DFT results

Task: estimate the PBE+D3(BJ) result for Al2GaBN4 (No. 187).
Answer: electron effective mass m* 0.29 mₑ

Task: estimate the PBE result for calcium metatantalate (No. 136) (remark: doubtful).
Answer: electron effective mass m* 2.51 mₑ

Q: What does PBEsol give for TiHfSrBaO6 (No. 47) (uniaxially strained by -1.5% along [001]) (remark: doubtful: the result may have an error that comes from the set-up or the analysis)?
A: The electron effective mass m* is 0.65 mₑ.

Task: estimate the LDA result for Al3PAs2 (P3m1).
Answer: electron effective mass m* 0.32 mₑ